DFT results

compound, symmetry, case, functional, remark, result
SiO2, "P41212, no. 92", "low cristobalite, (001)[010] shear, all other stress components relaxed", HSE06 on r2SCAN geometries, on a coarse k-mesh that may miss the band edges, band gap at the r2SCAN maximum stress 7.44 eV
Si, "Fd-3m, no. 227", "decohesion at a (111) layer of interstitial nickel atoms, 1 Ni per 4 primitive in-plane unit cells (planar density 1.95 × 10¹⁴ cm⁻²), electrically neutral cell, fracture plane between layers initially 2.36 Å apart", r2SCAN meta-GGA, on a k-mesh that may miss the band edges, calculated band-gap energy at an unrelaxed cleavage opening of 0.25 Å 0.41 eV; calculated band-gap energy at an unrelaxed cleavage opening of 0.45 Å 0.47 eV; calculated band-gap energy at an unrelaxed cleavage opening of 0.56 Å 0.48 eV; calculated band-gap energy at an unrelaxed cleavage opening of 0.65 Å 0.47 eV; calculated band-gap energy at an unrelaxed cleavage opening of 0.9 Å 0.36 eV; calculated band-gap energy at an unrelaxed cleavage opening of 2.2 Å 0.25 eV